DFT results

crystal	system	method	remark	uncorrected energy cost of removing oxygen from the stoichiometric interface, with O$_{2}$ at 0 K as reference [eV per O removed]
Rh(111)/Pca2_1-Hf$_{0.5}$Zr$_{0.5}$O$_{2}$(111)/Rh(111) junction in short circuit	6 cation planes thick, ordered alloy, fcc Rh strained to fit the film, abrupt single-domain model, polarization counted from cubic fluorite, with 1/2 O removed for each outermost cation at its top interface, polarized toward the top interface	PBEsol with a finer k-mesh on r²SCAN+rVV10 geometries	not checked against measurements; includes any change in the interface's reconstruction	3.05
a shorted capacitor of polar (Pca21) HfO2 (001) between Mo(110) electrodes	8 cation planes thick, bcc Mo strained to fit the film, abrupt single-domain model, polarization counted from cubic fluorite, with 1 O removed for each outermost cation at its top interface, polarized away from the top interface	RPBE on r²SCAN+rVV10 geometries	not checked against measurements; an energy is sensitive to the k-mesh; includes any change in the interface's reconstruction	3.70